{"compound": "(0001)-oriented β-Si3N4 with 6.0 NH2 and 6.0 NH surface species per nm²", "system": "band of the bend of CH bonded to two C and Ru (mixed with the C-C stretch of CH bonded to two C and Ru; the 3rd highest in wavenumber of 4 such; 3 modes per cell) at the reacting site after the step N-H* + Ru(EtCp)(dmpd) → N-Ru(EtCp)* + Hdmpd (dmpd = 2,4-dimethylpentadienyl), cell covering 1.5 square nanometres", "method": "PBEsol", "remark": "not checked against measurements; the product may have lower forms; rough, from few k-points", "IR intensity per cell summed over both in-plane directions [km/mol]": 140}
{"compound": "α-quartz SiO2(10-10) with 7.6 vicinal silanols per nm²", "system": "band of the O-H stretch of hydrogen-bonded OH bonded to Hf and Si (the lower in wavenumber of 2 such; one mode per cell) at the reacting site after the step O-H* + HfCl4 → O-HfCl3* + HCl, cell covering 1.3 square nanometres", "method": "rev-vdW-DF2", "remark": "not checked against measurements; the product may have lower forms", "surface-normal component of the infrared intensity per cell [km/mol]": 4.4}
{"compound": "bare ruthenium (0001) substrate", "system": "band of the rock of CH2 bonded to C and Zn (one mode per cell) at the reacting site after the step ZnEt2 → ZnEt* + Et*, cell covering 1.0 square nanometres", "method": "rev-vdW-DF2", "remark": "not checked against measurements; the product may have lower forms", "surface-normal component of the infrared intensity per cell [km/mol]": 0.0}
{"compound": "clean silicon (100) surface with p(2×2) dimer buckling", "system": "band of the rock of CH3 bonded to N (the 3rd highest in wavenumber of 3 such; 2 modes per cell) at the reacting site after the step SiMe3(NMe2) → SiMe3* + NMe2*, cell covering 1.2 square nanometres", "method": "PBEsol", "remark": "not checked against measurements; the product may have lower forms", "surface-normal component of the infrared intensity per cell [km/mol]": 0.3}
{"compound": "amorphous InGaZnO4 with 6.9 OH per nm²", "system": "band of the W-F stretch of F bonded to W (the lower in wavenumber of 2 such; one mode per cell) at the reacting site after the step O-H* + O-WF5* → (O)2WF4* + HF (earlier: WF6 binds at O-H and loses F as HF), 1.2 nm² cell", "method": "r²SCAN+rVV10", "remark": "not checked against measurements; one small patch, and a learned potential made the glass; the product may have lower forms", "surface-normal component of the infrared intensity per cell [km/mol]": 17}
{"compound": "hydroxylated m-HfO2(-111) with 2.3 terminal and 2.3 bridging OH groups per nm²", "system": "band of the antisymmetric Hf-O stretch of OH bonded to two Hf (one mode per cell) at the reacting site after the step O-H* + HfI4 → O-HfI3* + HI, cell covering 1.3 square nanometres", "method": "PBEsol", "remark": "not checked against measurements; the product may have lower forms; less sure, as it couples to atoms that were held", "surface-normal component of the infrared intensity per cell [km/mol]": 0.3}